Computed values

formula; system; method; remark; energy of segregation from the middle of the slab (negative if exothermic) [eV per Si]
a free-standing (101) film of 6 cation layers cut from anatase (I41/amd) TiO2; 2×1 cell, bare, doped with 1 Si for Ti per 39 Å² cell, dopants in the second cation layer; one-shot HSE06 on r2SCAN+rVV10 orbitals and geometries; the same calculation in r2SCAN+rVV10 missed its lab check; -0.081
unsupported 6-cation-layer ZrO₂ (1̄11) slab cleaved from the monoclinic P21/c phase; 2x1 cell, bare film, Si-doped at 1 Zr sites, cell area 89 Å², dopants at the surface cation sites; r2SCAN on r2SCAN+rVV10 geometries; the same calculation in r2SCAN+rVV10 missed its lab check; -1.305